Computed values

Compound & System & Theory & Remark & Result \\
\hline
aniline adsorbed on α-cristobalite SiO2(101) with 2.4 OSiMe3 and 2.4 OH per nm² & coverage 0.61 per nm², intact & HSE06-D3//r²SCAN+rVV10 & not checked against measurements; distant slab atoms move, so it may depend on the cell's size; one of several forms of this termination & adsorption energy (negative if bound) -0.87 eV \\
BF$_{3}$ adsorbed on the bare (111) facet of Cu & coverage 1.14 per nm², intact & vdW-DF2 & the same calculation in r2SCAN+rVV10 missed its lab check & adsorption energy (negative if bound) -0.18 eV \\
CO adsorbed on the hydroxylated α-Al$_{2}$O$_{3}$ (0001) surface (15.3 bridging OH nm⁻²) & coverage 0.73 per nm², intact & r²SCAN+rVV10 & not checked against measurements & adsorption energy (negative if bound) -0.23 eV \\
HfI4 adsorbed on amorphous HfO2 with 6.7 OH per nm² & coverage 0.84 per nm², intact & ωB97M-V//r²SCAN+rVV10 & not checked against measurements; one small patch, and a learned potential made the glass & adsorption energy (negative if bound) -3.24 eV \\
MoCl$_{5}$ adsorbed on Si-terminated Mo$_{3}$Si(110) precovered with 5.2 I per nm² & 1.35 nm² cell & optB88-vdW//rev-vdW-DF2 & the same calculation in rev-vdW-DF2 missed its lab check on clean surfaces; an adsorbed state may be short-lived & adsorption energy (negative if bound) -1.86 eV \\
adsorption structure of HCl on bare, non-hydroxylated β-Si$_{3}$N$_{4}$(0001) & coverage 0.67 per nm², intact & HSE06-D3//r²SCAN+rVV10 & not checked against measurements; the surface is metastable, as it has a lower form; at best metastable, as a reacted form is lower in r2SCAN+rVV10 & adsorption energy (negative if bound) -0.79 eV \\
HCN/TiSi$_{2}$(021) adsorption system (C49 phase, Si outermost layer, axes ordered a < c < b) & - & optB88-vdW//rev-vdW-DF2 & the same calculation in rev-vdW-DF2 missed its lab check & adsorption energy (negative if bound) -1.91 eV; formation energy (against CH4(g), NH3(g) and H2(g)) 1.18 eV \\
CH$_{2}$F$_{2}$ on Si(100)-(2×1) with each dimer atom capped by a single H & coverage 0.85 per nm², intact & ωB97M-V//r²SCAN+rVV10 & not checked against measurements & adsorption energy (negative if bound) -0.25 eV \\
N$_{2}$H$_{4}$ adsorbed on the (0001) face of ruthenium already covered with 1.3 cyclopentadienyl ligands per square nanometer & 1.59 nm² cell & r²SCAN+rVV10//rev-vdW-DF2 & the same calculation in rev-vdW-DF2 missed its lab check on clean surfaces & adsorption energy (negative if bound) -1.58 eV \\
HCOOH adsorbed on 4H-SiC(0001), with one H on each top Si atom & coverage 1.02 per nm², intact & RPBE-D3//r²SCAN+rVV10 & not checked against measurements & adsorption energy (negative if bound) -0.18 eV \\
MoCl$_{5}$ adsorbed on Mo(110) already carrying 5.3 Cl adatoms per square nanometre & 1.12 nm² cell & optB88-vdW//rev-vdW-DF2 & the same calculation in rev-vdW-DF2 missed its lab check on clean surfaces; the layer rearranges into a higher form than its reference, and a lower one may exist; it may split as it lands & adsorption energy (negative if bound) -4.45 eV \\
atomic F adsorbed on TiN(111), with a full layer of O in the places of the next N, and H on one O in three & coverage 1.08 per nm² & RPBE & not checked against measurements; an idealized termination; a bond of the surface opens & adsorption energy (negative if bound) -4.39 eV; adsorption energy (against half a free F2 molecule) -3.40 eV \\
Ni(111) with adsorbed HN(CH$_{3}$)$_{2}$ & - & rev-vdW-DF2 & this method missed its lab check & adsorption energy (negative if bound) -1.19 eV; formation energy (against CH4(g), NH3(g) and H2(g)) 0.70 eV \\
Cl_ad on the Si-terminated tetragonal MoSi$_{2}$(112) slab already carrying Si adatoms at an areal density of 4.8 nm⁻² & 1.24 nm² cell & RPBE//rev-vdW-DF2 & the same calculation in rev-vdW-DF2 missed its lab check on clean surfaces; an adsorbed state may be short-lived & adsorption energy (negative if bound) -3.32 eV; change in adsorption energy from the clean surface (positive if weaker) 0.13 eV \\
SiMeCl3 adsorbed on bare Rh(111) & coverage 1.01 per nm², intact & vdW-DF2 & the same calculation in r2SCAN+rVV10 missed its lab check; at best metastable, as a reacted form is lower in r2SCAN+rVV10 & adsorption energy (negative if bound) -0.47 eV \\
Ir(211) with adsorbed CHCOH & - & RPBE//rev-vdW-DF2 & the same calculation in rev-vdW-DF2 missed its lab check & adsorption energy (negative if bound) -3.06 eV; formation energy (against CH4(g), H2O(g) and H2(g)) 2.58 eV \\
H$_{2}$O on Ge(100)-(2×1) with each dimer atom capped by a single Cl & coverage 0.78 per nm², intact & RPA+rSE@PBEsol//r²SCAN+rVV10 & not checked against measurements & adsorption energy (negative if bound) -0.60 eV \\
hydroxylated bixbyite In$_{2}$O$_{3}$(111) (3.4 bridging OH per nm²) with adsorbed HBr & coverage 0.56 per nm², intact & RPBE-D3//r²SCAN+rVV10 & not checked against measurements; at best metastable, as a reacted form is lower in r2SCAN+rVV10 & adsorption energy (negative if bound) -0.34 eV \\
SiI2 adsorbed on Si-terminated ZrSi2(021) (axes c < a < b) & - & RPBE//rev-vdW-DF2 & the same calculation in rev-vdW-DF2 missed its lab check & adsorption energy (negative if bound) -1.59 eV; formation energy (against HI(g), SiH4(g) and H2(g)) -1.62 eV \\